| Formula | Case | Theory | Remark | Initial-state contribution to the O 1s binding energy shift from the average over O atoms in the defect-free film [eV] | Initial-state O 1s core-level shift (CLS) from the same atom's binding energy in the pristine structure [eV] |
|---|---|---|---|---|---|
| amorphous InGaZnO4 cooled from the melt at 270 K/ps | O atom (bonded to 3 Ga and 1 Zn; 3.04 Å from the defect) at an O vacancy holding one H (charge -1; as H on metal; the missing O was bonded to 1 In and 3 Zn; nearest metals In at 1.6 Å, In at 1.8 Å, Zn at 2.0 Å, Zn at 3.6 Å and In at 3.9 Å) | r²SCAN | not checked against measurements; a learned potential made the glass; metals trap two of the electrons, and in HSE06 such forms are almost never as stable as charge +1; includes a lasting rearrangement of the glass; without the cell's charged background, about 0.2 eV higher per unit of positive charge; with the core hole its sign may differ | 0.83 | -0.07 |